Simulation summary

TaWS2Se2 [No. 156]
functional: r²SCAN+D3(BJ)
DOS near EF (about ±0.4 eV): 0.318 states/eV per atom